- In<sub>3</sub>P<sub>2</sub>Sb (I-4m2, tetragonal): DFT (PBEsol) calculated E<sub>g</sub> 0.0 eV
- Hg<sub>5</sub>S<sub>4</sub>Se (Cm, monoclinic): r2SCAN meta-GGA calculated E<sub>g</sub> 0.0 eV
- Pd<sub>3</sub>In<sub>2</sub>Bi<sub>2</sub> (C2/m, monoclinic), same cell size and shape as Ni<sub>3</sub>In<sub>2</sub>Bi<sub>2</sub>: DFT-LDA calculated E<sub>g</sub> 0.0 eV
- Mo2S2SeTe (P3m1), +1.5% biaxial strain in the (0001) plane: GW (G0W0 from LDA) (remark: doubtful) calculated E<sub>g</sub> 0.7 eV
- GaB<sub>3</sub>N<sub>3</sub>P (Cm, monoclinic): r2SCAN meta-GGA calculated E<sub>g</sub> 1.4 eV
- ScInO<sub>3</sub> (R32, rhombohedral): HSE06 hybrid DFT calculated E<sub>g</sub> 4.6 eV
- ZrPdTe2S2 (P2/m): HSE06 hybrid DFT calculated E<sub>g</sub> 0.0 eV
- ZrTi<sub>5</sub>N<sub>4</sub>O<sub>6</sub> (Cm, monoclinic), (001) in-plane biaxial strain of +0.5%: PBEsol+U calculated E<sub>g</sub> 2.2 eV
- Y6AuCd (Pm-3), at 6 GPa: PW91 calculated E<sub>g</sub> 0.0 eV
- Pt<sub>2</sub>SSe<sub>3</sub> (Pm, monoclinic), Pm ordering, 33% unlike pairs: rev-vdW-DF2 calculated E<sub>g</sub> 0.0 eV
- Tl<sub>6</sub>WO<sub>6</sub> (R-3, rhombohedral): HSE06@PBE calculated E<sub>g</sub> 2.5 eV
- RuCoNi2Si8 (P2/m): RPBE calculated E<sub>g</sub> 0.0 eV